DFT results

1. Co₃IrZr₂ (R3̄m): r2SCAN+rVV10 formation enthalpy -0.36 eV per atom
2. A15 V₃As: revTPSS formation enthalpy -0.54 eV per atom